Relaxed structures from a DFT study of a Ga vacancy near the interface of Al2SiO5 on GaN(0001)

They can include metastable forms and reference structures, such as a clean host or a free molecule. Learned potentials proposed many of the starting structures, and made any amorphous part.

A periodic cell (Al30Ga74H4N75O76Si15, net moment 3 μB), relaxed in HSE06:
274
Lattice="11.4785 0 0 -0.4415 11.47 0 0.5053 -0.5656 23.5528" pbc="T T T"
N 0.996 10.143 0.05
N 3.581 0.931 0.053
N 0.466 1.662 0.068
N 2.692 3.969 0.073
N 8.09 5.55 0.088
N 10.284 7.84 0.064
N 7.241 8.606 0.053
N 9.381 10.871 0.084
Ga 8.464 0.731 0.508
Ga 5.385 1.489 0.513
Ga 10.684 3.005 0.65
Ga 7.57 3.735 0.555
Ga 4.489 4.493 0.609
Ga 1.426 5.277 0.642
Ga 9.884 6 0.624
Ga 5.899 9.852 0.612
Ga 2.237 2.199 0.701
Ga 6.728 6.84 0.656
Ga 0.576 8.37 0.676
Ga 8.943 9.08 0.729
Ga 2.789 10.576 0.655
Ga -0.337 11.386 0.732
N 8.478 0.695 2.487
N 5.402 1.452 2.49
N 7.603 3.744 2.52
N 2.296 2.206 2.621
N 10.696 2.988 2.594
N 4.514 4.506 2.557
N 1.434 5.308 2.575
N 9.834 6.042 2.576
N 6.736 6.815 2.591
N 3.647 7.586 2.62
N 0.57 8.338 2.59
N 8.956 9.102 2.643
N 5.865 9.893 2.55
N 2.761 10.63 2.585
N -0.34 11.383 2.645
Ga 6.722 0.197 3.187
Ga 3.65 0.937 3.213
Ga 8.917 2.475 3.18
Ga 5.837 3.24 3.171
Ga 2.756 4.014 3.206
Ga 11.155 4.777 3.22
Ga 8.051 5.529 3.19
Ga 4.93 6.326 3.163
Ga 1.941 7.085 3.214
Ga 10.286 7.818 3.239
Ga 7.164 8.596 3.224
Ga 4.086 9.318 3.186
Ga 9.355 10.901 3.233
Ga 0.533 1.709 3.257
Ga 1.01 10.117 3.256
N 6.73 0.193 5.144
N 8.931 2.47 5.135
N 5.841 3.235 5.128
N 8.058 5.53 5.146
N 4.965 6.288 5.147
N 3.636 0.944 5.166
N 0.544 1.702 5.2
N 2.749 3.999 5.159
N 11.152 4.765 5.163
N 1.866 7.068 5.185
N 10.274 7.836 5.182
N 7.165 8.6 5.17
N 4.084 9.377 5.168
N 0.994 10.128 5.196
N 9.37 10.897 5.177
Ga 11.58 -0.083 5.835
Ga 8.49 0.698 5.8
Ga 5.399 1.463 5.785
Ga 2.317 2.221 5.815
Ga 10.694 2.985 5.79
Ga 7.604 3.744 5.769
Ga 4.52 4.52 5.776
Ga 1.44 5.286 5.797
Ga 9.826 6.043 5.779
Ga 6.714 6.803 5.774
Ga 3.652 7.576 5.774
Ga 0.566 8.343 5.831
Ga 8.932 9.105 5.801
Ga 5.836 9.876 5.801
Ga 2.765 10.627 5.829
N 8.502 0.695 7.749
N 5.388 1.468 7.733
N 10.701 2.984 7.74
N 7.606 3.739 7.723
N 4.508 4.515 7.73
N 1.44 5.28 7.746
N 9.837 6.044 7.721
N 6.713 6.804 7.726
N 3.651 7.571 7.737
N 11.571 -0.088 7.799
N 2.309 2.211 7.784
N 0.572 8.366 7.785
N 8.936 9.101 7.754
N 5.835 9.877 7.755
N 2.751 10.625 7.794
Ga 8.057 5.539 8.308
Ga 6.721 0.203 8.351
Ga 3.645 0.93 8.411
Ga 0.528 1.704 8.393
Ga 8.94 2.481 8.375
Ga 5.827 3.255 8.364
Ga 2.757 4.012 8.391
Ga 11.158 4.767 8.356
Ga 4.947 6.289 8.393
Ga 1.898 7.066 8.382
Ga 10.28 7.83 8.363
Ga 7.16 8.587 8.365
Ga 4.074 9.332 8.424
Ga 9.354 10.875 8.425
Ga 0.994 10.145 8.472
N 8.077 5.55 10.235
N 6.715 0.233 10.275
N 8.953 2.497 10.336
N 5.819 3.27 10.311
N 11.17 4.76 10.307
N 1.899 7.06 10.318
N 10.31 7.816 10.301
N 7.147 8.574 10.307
N 3.643 0.924 10.381
N 0.507 1.699 10.359
N 2.742 4.01 10.361
N 4.942 6.264 10.356
N 4.073 9.305 10.382
N 9.312 10.865 10.404
N 0.98 10.178 10.487
Ga 9.833 6.044 10.849
Ga 5.407 1.474 10.938
Ga 2.291 2.211 10.884
Ga 7.602 3.798 10.853
Ga 6.721 6.781 10.883
Ga 0.585 8.328 10.938
Ga 5.847 9.889 10.9
Ga 11.488 -0.057 11.044
Ga 8.443 0.722 10.961
Ga 10.704 3.012 10.973
Ga 4.502 4.512 11.036
Ga 1.434 5.308 10.951
Ga 8.915 9.024 10.999
Ga 3.64 7.526 11.104
Ga 2.817 10.6 11.107
H 9.039 8.67 12.486
O 6.003 10.342 12.616
O 2.236 2.091 12.748
O 7.574 3.831 12.702
O 9.792 5.672 12.695
O 6.849 6.408 12.671
O 8.345 1.091 12.832
O 5.456 1.825 12.801
O 0.956 8.193 12.75
O 11.084 0.384 12.899
O 11.109 3.164 12.88
O 4.16 4.164 12.909
O 1.18 5.463 12.853
O 3.561 7.079 12.883
O 3.292 10.486 12.882
Al 7.112 2.268 13.415
Al 0.615 1.783 13.509
Al 11.139 4.838 13.48
Al 8.195 5.432 13.499
Al 3.866 2.246 13.598
Al 2.151 6.657 13.779
Al 9.504 0.193 13.882
O 8.144 10.099 14.005
Si 6.459 10.078 14.097
Si 0.554 8.823 14.18
Al 6.361 7.045 14.27
Si 4.279 4.77 14.436
O 1.34 10.203 14.448
Si 2.866 10.816 14.38
O 10.499 8.885 14.484
O 8.133 7.041 14.608
O 5.955 8.648 14.622
O 3.454 0.915 14.666
O 5.556 5.61 14.832
Al 8.836 8.639 14.843
O 8.748 4.488 14.88
O 7.116 2.397 15.089
O 4.1 3.258 15.129
O 2.946 5.504 15.086
O 1.158 7.539 15.068
O 6.489 -0.294 15.174
O 0.776 1.716 15.181
O 11.183 5.255 15.257
O 9.717 0.755 15.465
O 3.556 10.292 15.835
Si 9.761 4.762 16.027
Al 0.098 6.759 16.415
O 8.606 9.236 16.414
Al 1.07 0.845 16.576
Si 6.677 2.429 16.582
Al 5.616 -0.389 16.652
Al 3.653 2.377 16.717
O 5.315 1.505 16.838
O 10.095 3.38 16.86
Al 2.759 5.018 16.94
O 0.769 10.599 16.879
Al 9.484 1.343 17.015
O 1.737 3.512 16.956
O 9.697 6.113 16.959
O 6.585 3.875 17.234
O 2.695 0.989 17.305
O 1.467 6.182 17.389
O 11.17 8.158 17.38
Al 2.657 10.648 17.38
O 7.774 1.603 17.54
Al 11.693 3.243 17.702
O 3.985 3.863 17.734
O 3.901 6.599 17.662
O 6.709 6.751 17.77
Si 8.141 9.687 17.833
O 6.529 10.114 17.782
O 11.294 1.388 17.878
Si 0.398 9.431 17.956
O 9.362 -0.293 18.237
Al 8.436 6.719 18.233
O 2.03 9.059 18.166
O 4.21 10.793 18.21
Al 2.425 7.33 18.389
Si 5.306 6.882 18.521
Al 5.529 4.06 18.597
O 8.451 8.429 18.813
O 11.31 4.077 19.176
Al 5.424 10.04 19.227
O 11.25 10.194 19.198
Al 10.748 0.142 19.25
O 8.831 5.296 19.276
O 4.941 8.28 19.277
Al 7.523 1.716 19.401
O 9.152 2.526 19.46
O 6.184 2.81 19.65
O 5.326 5.569 19.56
Si 9.753 4.069 19.666
O 7.064 0.069 19.988
O 2.09 6.954 19.991
O 10.679 0.885 20.905
O 5.337 9.988 21.093
O 2.307 4.694 21.235
O 1.739 -0.389 21.315
O 7.653 1.969 21.349
O 1.408 2.546 21.319
O 10.111 3.797 21.294
O 9.376 7.302 21.317
O 6.325 7.48 21.348
O 8.018 9.832 21.349
O 4.6 2.602 21.425
O 0.256 6.009 21.42
Si 2.39 6.319 21.415
O 2.919 9.015 21.372
Al 9.427 2.128 21.538
Si 6.228 2.919 21.528
O 6.681 4.468 21.498
Al 5.637 5.861 21.475
O 0.236 8.632 21.463
Si 6.736 10.778 21.489
Al 0.448 4.212 21.557
O 4.006 6.643 21.605
Al 4.585 8.386 21.553
Al 7.907 8.121 21.707
Al 0.823 0.973 21.767
Al 3.038 3.196 21.782
Si 1.52 9.578 21.827
Si 10.867 7.305 21.859
H 4.033 0.352 22.588
H 8.552 5.005 22.623
H 9.89 10.227 22.62
N 2.047 6.468 23.206
N 7.184 -0.339 23.259
N 9.465 1.932 23.434
N 6.311 2.681 23.426
N 5.637 5.572 23.425
N 4.683 8.927 23.445
N 11.696 4.168 23.507

A periodic cell (Al30Ga74H4N75O76Si15, net moment 1 μB), relaxed in HSE06:
274
Lattice="11.4785 0 0 -0.4415 11.47 0 0.5053 -0.5656 23.5528" pbc="T T T"
N 0.997 10.143 0.049
N 3.582 0.931 0.052
N 0.467 1.662 0.068
N 2.692 3.969 0.073
N 8.091 5.55 0.088
N 10.285 7.84 0.064
N 7.241 8.606 0.052
N 9.382 10.871 0.084
Ga 8.465 0.731 0.508
Ga 5.386 1.489 0.513
Ga 10.684 3.005 0.65
Ga 7.57 3.735 0.556
Ga 4.489 4.493 0.609
Ga 1.426 5.277 0.642
Ga 9.885 6 0.624
Ga 5.901 9.852 0.612
Ga 2.238 2.199 0.7
Ga 6.729 6.84 0.655
Ga 0.577 8.369 0.677
Ga 8.943 9.08 0.729
Ga 2.79 10.575 0.654
Ga -0.336 11.385 0.732
N 8.478 0.695 2.487
N 5.402 1.452 2.489
N 7.603 3.744 2.52
N 5.865 9.893 2.549
N 2.297 2.205 2.62
N 10.696 2.988 2.594
N 4.514 4.507 2.556
N 1.434 5.308 2.575
N 9.834 6.042 2.575
N 6.735 6.815 2.591
N 3.645 7.585 2.62
N 0.57 8.338 2.59
N 8.955 9.102 2.642
N 2.762 10.629 2.584
N -0.339 11.383 2.644
Ga 6.722 0.197 3.186
Ga 3.65 0.936 3.212
Ga 8.917 2.475 3.18
Ga 5.837 3.24 3.171
Ga 2.756 4.014 3.205
Ga 11.155 4.777 3.22
Ga 8.051 5.529 3.19
Ga 4.928 6.328 3.163
Ga 1.942 7.085 3.215
Ga 10.286 7.818 3.239
Ga 7.163 8.596 3.223
Ga 4.085 9.316 3.186
Ga 9.355 10.9 3.233
Ga 0.533 1.709 3.256
Ga 1.01 10.117 3.255
N 6.73 0.193 5.143
N 8.931 2.47 5.135
N 5.84 3.235 5.127
N 8.058 5.53 5.145
N 4.965 6.287 5.147
N 3.636 0.944 5.166
N 0.544 1.702 5.199
N 2.749 3.999 5.159
N 11.152 4.764 5.162
N 1.865 7.068 5.186
N 10.274 7.836 5.182
N 7.165 8.6 5.17
N 4.084 9.377 5.169
N 0.994 10.128 5.196
N 9.37 10.897 5.176
Ga 11.58 -0.084 5.834
Ga 8.49 0.698 5.799
Ga 5.399 1.463 5.785
Ga 2.317 2.22 5.815
Ga 10.694 2.985 5.789
Ga 7.604 3.744 5.768
Ga 4.52 4.52 5.775
Ga 1.439 5.286 5.796
Ga 9.826 6.043 5.778
Ga 6.714 6.803 5.774
Ga 3.652 7.576 5.773
Ga 0.565 8.343 5.831
Ga 8.932 9.105 5.801
Ga 5.835 9.875 5.8
Ga 2.765 10.627 5.828
N 8.501 0.695 7.748
N 5.388 1.468 7.732
N 10.7 2.983 7.739
N 7.606 3.739 7.722
N 4.508 4.515 7.73
N 1.44 5.28 7.746
N 9.836 6.044 7.721
N 6.713 6.804 7.726
N 3.651 7.571 7.736
N 11.571 -0.088 7.798
N 2.309 2.211 7.783
N 0.571 8.366 7.785
N 8.936 9.101 7.754
N 5.835 9.877 7.755
N 2.751 10.625 7.794
Ga 8.057 5.539 8.307
Ga 6.721 0.203 8.35
Ga 3.645 0.93 8.411
Ga 0.527 1.704 8.392
Ga 8.94 2.481 8.374
Ga 5.826 3.254 8.363
Ga 2.757 4.012 8.39
Ga 11.158 4.766 8.355
Ga 4.947 6.289 8.392
Ga 1.898 7.066 8.381
Ga 10.279 7.83 8.363
Ga 7.16 8.586 8.365
Ga 4.074 9.332 8.423
Ga 9.353 10.875 8.425
Ga 0.994 10.145 8.471
N 8.077 5.55 10.234
N 6.714 0.233 10.275
N 8.953 2.497 10.336
N 5.819 3.27 10.311
N 11.169 4.76 10.307
N 1.898 7.06 10.317
N 10.31 7.816 10.3
N 7.146 8.574 10.306
N 3.643 0.924 10.38
N 0.507 1.699 10.358
N 2.742 4.01 10.361
N 4.942 6.264 10.355
N 4.072 9.305 10.381
N 9.312 10.865 10.404
N 0.98 10.178 10.487
Ga 9.833 6.044 10.848
Ga 5.407 1.474 10.937
Ga 2.291 2.211 10.884
Ga 7.601 3.798 10.853
Ga 6.721 6.781 10.883
Ga 0.585 8.328 10.937
Ga 5.847 9.889 10.899
Ga 11.488 -0.057 11.043
Ga 8.443 0.722 10.961
Ga 10.704 3.012 10.972
Ga 4.501 4.512 11.036
Ga 1.434 5.308 10.95
Ga 8.914 9.024 10.999
Ga 3.64 7.526 11.103
Ga 2.817 10.6 11.107
H 9.038 8.669 12.486
O 6.003 10.342 12.615
O 2.236 2.091 12.747
O 7.574 3.831 12.702
O 9.791 5.672 12.694
O 6.849 6.408 12.671
O 0.956 8.193 12.75
O 8.345 1.091 12.832
O 5.456 1.825 12.8
O 11.083 0.384 12.899
O 11.108 3.164 12.88
O 4.16 4.163 12.909
O 1.18 5.462 12.853
O 3.561 7.079 12.882
O 3.292 10.486 12.881
Al 7.112 2.268 13.415
Al 0.615 1.783 13.508
Al 11.139 4.838 13.479
Al 8.195 5.432 13.499
Al 3.866 2.246 13.597
Al 2.15 6.657 13.778
Al 9.504 0.193 13.881
O 8.144 10.099 14.005
Si 6.459 10.078 14.096
Si 0.554 8.823 14.18
Al 6.361 7.045 14.269
Si 4.279 4.77 14.435
O 1.34 10.203 14.448
Si 2.866 10.816 14.379
O 10.499 8.885 14.484
O 8.133 7.041 14.608
O 5.955 8.648 14.622
O 3.454 0.915 14.665
O 5.556 5.61 14.831
Al 8.836 8.639 14.842
O 8.748 4.488 14.88
O 7.116 2.397 15.089
O 4.1 3.258 15.128
O 2.946 5.504 15.086
O 1.158 7.539 15.068
O 6.489 -0.294 15.174
O 0.776 1.716 15.18
O 11.183 5.255 15.256
O 9.716 0.755 15.464
O 3.556 10.292 15.835
Si 9.761 4.762 16.027
Al 0.098 6.759 16.415
O 8.607 9.235 16.414
Al 1.07 0.846 16.575
Si 6.677 2.429 16.582
Al 5.616 -0.389 16.652
Al 3.653 2.377 16.717
O 5.316 1.506 16.838
O 10.095 3.38 16.86
Al 2.759 5.018 16.939
O 0.769 10.599 16.879
Al 9.484 1.343 17.015
O 1.737 3.511 16.956
O 9.697 6.113 16.959
O 6.585 3.875 17.234
O 2.695 0.989 17.304
O 1.467 6.182 17.389
O 11.171 8.158 17.381
Al 2.657 10.649 17.38
O 7.774 1.604 17.54
Al 11.693 3.243 17.702
O 3.985 3.864 17.734
O 3.901 6.601 17.661
O 6.709 6.752 17.77
Si 8.142 9.688 17.833
O 6.529 10.114 17.782
O 11.294 1.388 17.878
Si 0.398 9.431 17.956
O 9.362 -0.292 18.236
Al 8.436 6.72 18.233
O 2.03 9.06 18.165
O 4.21 10.793 18.209
Al 2.425 7.33 18.388
Si 5.306 6.883 18.521
Al 5.529 4.06 18.596
O 8.451 8.429 18.813
O 11.31 4.077 19.177
Al 5.425 10.041 19.227
O 11.25 10.194 19.198
Al 10.748 0.142 19.25
O 8.832 5.297 19.276
O 4.941 8.281 19.278
Al 7.523 1.717 19.401
O 9.152 2.527 19.461
O 6.184 2.81 19.65
O 5.326 5.569 19.559
Si 9.753 4.07 19.667
O 7.066 0.07 19.988
O 2.09 6.955 19.99
O 10.679 0.886 20.905
O 5.337 9.989 21.092
O 2.308 4.693 21.233
O 1.739 -0.388 21.315
O 7.653 1.97 21.349
O 1.408 2.546 21.319
O 10.111 3.798 21.294
O 9.378 7.302 21.317
O 6.326 7.48 21.346
O 8.018 9.832 21.349
O 4.601 2.601 21.425
O 0.259 6.01 21.421
Si 2.389 6.319 21.413
O 2.92 9.016 21.37
Al 9.427 2.128 21.538
Si 6.228 2.919 21.527
O 6.681 4.468 21.498
Al 5.637 5.862 21.473
Al 4.586 8.386 21.547
O 0.236 8.632 21.463
Si 6.737 10.779 21.489
Al 0.449 4.211 21.557
O 4.005 6.643 21.603
Al 7.907 8.12 21.706
Al 0.823 0.973 21.767
Al 3.038 3.195 21.782
Si 1.521 9.578 21.826
Si 10.868 7.305 21.859
H 4.034 0.351 22.587
H 8.553 5.004 22.623
H 9.891 10.227 22.62
N 2.048 6.467 23.206
N 7.185 -0.339 23.259
N 9.466 1.932 23.434
N 6.311 2.681 23.426
N 5.639 5.571 23.422
N 4.684 8.928 23.441
N 11.697 4.168 23.507

A periodic cell (Al30Ga74H4N75O76Si15, charge -1, net moment 2 μB), relaxed in HSE06:
274
Lattice="11.4785 0 0 -0.4415 11.47 0 0.5053 -0.5656 23.5528" pbc="T T T"
N 0.992 10.138 0.048
N 3.577 0.934 0.06
N 0.469 1.658 0.065
N 2.692 3.976 0.086
N 8.097 5.554 0.089
N 10.265 7.843 0.051
N 7.237 8.634 0.07
N 9.379 10.877 0.091
Ga 8.461 0.726 0.519
Ga 5.377 1.5 0.516
Ga 10.693 3.006 0.649
Ga 7.575 3.743 0.556
Ga 4.485 4.506 0.595
Ga 1.441 5.369 0.589
Ga 9.905 6.009 0.6
Ga 0.618 8.307 0.618
Ga 5.897 9.868 0.629
Ga 2.777 10.567 0.648
Ga 2.232 2.215 0.698
Ga 6.744 6.855 0.653
Ga 8.96 9.076 0.724
Ga -0.329 11.376 0.724
N 8.478 0.697 2.499
N 5.402 1.46 2.496
N 7.605 3.749 2.525
N 2.298 2.21 2.624
N 10.699 2.987 2.599
N 4.521 4.515 2.552
N 1.439 5.317 2.561
N 9.839 6.044 2.57
N 6.745 6.821 2.594
N 0.573 8.338 2.57
N 8.96 9.106 2.646
N 5.868 9.903 2.567
N 2.764 10.633 2.587
N -0.337 11.386 2.644
N 3.663 7.594 2.662
Ga 6.723 0.207 3.192
Ga 3.646 0.941 3.207
Ga 8.922 2.481 3.177
Ga 5.837 3.249 3.168
Ga 2.753 4.028 3.183
Ga 11.169 4.784 3.198
Ga 8.063 5.536 3.182
Ga 4.939 6.331 3.163
Ga 1.943 7.091 3.192
Ga 10.3 7.82 3.22
Ga 7.17 8.602 3.221
Ga 4.088 9.327 3.192
Ga 1.009 10.106 3.236
Ga 9.36 10.902 3.229
Ga 0.536 1.709 3.252
N 8.933 2.474 5.138
N 5.843 3.239 5.13
N 8.063 5.533 5.146
N 6.732 0.199 5.152
N 3.637 0.948 5.168
N 0.546 1.704 5.202
N 2.753 4.003 5.153
N 11.156 4.767 5.156
N 4.974 6.287 5.155
N 1.868 7.071 5.184
N 10.278 7.839 5.178
N 7.168 8.604 5.174
N 4.087 9.386 5.181
N 0.996 10.129 5.191
N 9.373 10.9 5.179
Ga 11.584 -0.083 5.827
Ga 8.494 0.702 5.797
Ga 5.398 1.467 5.784
Ga 2.319 2.228 5.807
Ga 10.698 2.991 5.781
Ga 7.606 3.748 5.764
Ga 4.52 4.523 5.771
Ga 1.443 5.29 5.785
Ga 9.833 6.045 5.768
Ga 6.719 6.805 5.772
Ga 3.653 7.578 5.759
Ga 0.569 8.345 5.822
Ga 8.937 9.105 5.794
Ga 5.839 9.88 5.8
Ga 2.763 10.632 5.825
N 8.503 0.698 7.75
N 5.387 1.471 7.735
N 10.703 2.986 7.738
N 7.606 3.741 7.723
N 4.508 4.517 7.731
N 1.442 5.282 7.744
N 9.839 6.046 7.719
N 6.715 6.807 7.73
N 3.652 7.572 7.734
N 11.572 -0.086 7.798
N 2.31 2.214 7.784
N 0.573 8.368 7.784
N 8.938 9.102 7.754
N 5.837 9.879 7.759
N 2.749 10.627 7.796
Ga 6.722 0.206 8.347
Ga 8.06 5.542 8.303
Ga 3.643 0.932 8.41
Ga 0.529 1.706 8.388
Ga 8.943 2.484 8.37
Ga 5.827 3.258 8.36
Ga 2.757 4.014 8.389
Ga 11.161 4.769 8.351
Ga 4.947 6.292 8.389
Ga 1.899 7.068 8.377
Ga 10.282 7.831 8.359
Ga 7.163 8.589 8.363
Ga 4.074 9.332 8.417
Ga 9.355 10.876 8.421
Ga 0.994 10.145 8.471
N 8.079 5.553 10.233
N 6.714 0.236 10.273
N 8.954 2.499 10.334
N 5.817 3.273 10.31
N 11.171 4.761 10.307
N 1.898 7.061 10.318
N 10.311 7.817 10.3
N 7.146 8.575 10.307
N 3.64 0.922 10.384
N 0.506 1.699 10.358
N 2.742 4.011 10.363
N 4.941 6.264 10.358
N 4.072 9.304 10.378
N 9.311 10.866 10.404
N 0.978 10.176 10.492
Ga 7.602 3.8 10.847
Ga 9.835 6.045 10.847
Ga 5.404 1.476 10.933
Ga 2.289 2.212 10.886
Ga 6.72 6.782 10.882
Ga 0.585 8.327 10.943
Ga 5.845 9.891 10.896
Ga 11.486 -0.056 11.046
Ga 8.443 0.724 10.959
Ga 10.705 3.013 10.973
Ga 4.5 4.513 11.041
Ga 1.435 5.308 10.954
Ga 8.914 9.025 10.998
Ga 3.639 7.527 11.106
Ga 2.817 10.595 11.109
H 9.034 8.667 12.484
O 5.989 10.351 12.611
O 2.228 2.097 12.749
O 7.573 3.835 12.695
O 9.794 5.675 12.694
O 6.847 6.407 12.671
O 8.34 1.096 12.83
O 5.448 1.829 12.793
O 0.949 8.178 12.76
O 11.075 0.386 12.901
O 11.104 3.163 12.884
O 4.154 4.166 12.917
O 1.181 5.456 12.859
O 3.552 7.077 12.885
O 3.28 10.436 12.883
Al 7.103 2.273 13.405
Al 0.611 1.78 13.515
Al 11.137 4.837 13.485
Al 8.196 5.435 13.496
Al 3.86 2.241 13.604
Al 2.144 6.657 13.788
Al 9.493 0.197 13.888
O 8.13 10.103 13.995
Si 6.444 10.081 14.092
Si 0.542 8.812 14.189
Al 6.357 7.04 14.274
Si 4.267 4.766 14.448
O 1.325 10.195 14.448
Si 2.86 10.793 14.378
O 10.485 8.89 14.47
O 3.451 0.891 14.637
O 8.129 7.042 14.608
O 5.947 8.645 14.608
O 5.55 5.605 14.833
Al 8.825 8.645 14.841
O 8.753 4.487 14.869
O 7.08 2.403 15.075
O 4.075 3.254 15.135
O 2.947 5.518 15.106
O 1.14 7.529 15.081
O 6.464 -0.297 15.17
O 0.778 1.697 15.187
O 11.192 5.24 15.264
O 9.705 0.758 15.471
O 3.541 10.274 15.838
Si 9.763 4.746 16.023
Al 0.098 6.739 16.449
O 8.605 9.269 16.398
Al 1.054 0.791 16.567
Si 6.644 2.42 16.57
Al 5.6 -0.382 16.657
Al 3.596 2.401 16.749
O 5.277 1.51 16.832
O 10.105 3.344 16.815
O 1.778 3.5 16.948
O 0.774 10.55 16.884
Al 9.471 1.366 17.022
Al 2.778 5.044 16.98
O 9.697 6.091 16.961
O 6.582 3.869 17.22
O 2.675 0.964 17.295
O 1.458 6.172 17.445
O 11.15 8.14 17.396
Al 2.646 10.617 17.393
O 7.739 1.578 17.508
Al 11.71 3.212 17.665
O 3.874 6.587 17.726
O 6.71 6.755 17.736
O 3.995 3.874 17.759
Si 8.13 9.696 17.824
O 6.518 10.124 17.768
O 11.302 1.364 17.861
Si 0.387 9.403 17.983
O 9.342 -0.285 18.243
Al 8.432 6.704 18.247
O 2.013 9.027 18.215
O 4.198 10.787 18.213
Si 5.321 6.886 18.522
Al 2.397 7.294 18.517
Al 5.552 4.061 18.6
O 8.438 8.429 18.787
O 11.3 4.051 19.113
Al 5.427 10.05 19.231
O 11.224 10.188 19.198
Al 10.732 0.143 19.254
O 8.829 5.268 19.27
O 4.969 8.291 19.258
Al 7.53 1.706 19.378
O 9.156 2.498 19.372
O 5.397 5.571 19.548
O 6.2 2.805 19.645
Si 9.764 4.038 19.649
O 7.025 0.075 19.969
O 2.064 6.937 20.126
O 10.682 0.873 20.91
O 5.342 9.995 21.1
O 1.731 -0.409 21.306
O 7.669 1.946 21.334
O 1.424 2.547 21.311
O 10.111 3.712 21.263
O 2.299 4.722 21.288
O 11.467 5.915 21.322
O 9.353 7.412 21.294
O 6.366 7.51 21.341
O 4.612 2.65 21.417
O 2.948 9.031 21.385
O 8.023 9.901 21.35
Si 6.247 2.926 21.52
O 6.74 4.461 21.485
Al 5.716 5.873 21.46
O 4.11 6.648 21.532
O 0.26 8.593 21.456
Si 6.722 10.816 21.492
Al 9.436 2.086 21.571
Al 0.438 4.237 21.587
Si 2.498 6.34 21.561
Al 4.611 8.391 21.573
Al 7.909 8.192 21.729
Al 0.843 0.972 21.76
Al 3.037 3.218 21.794
Si 10.841 7.28 21.834
Si 1.525 9.555 21.827
H 4.026 0.351 22.595
H 8.553 5.004 22.624
H 9.889 10.234 22.627
N 2.116 6.486 23.236
N 7.173 -0.325 23.27
N 6.319 2.686 23.419
N 5.669 5.572 23.41
N 9.461 1.922 23.455
N 11.694 4.151 23.519
N 4.691 8.935 23.458
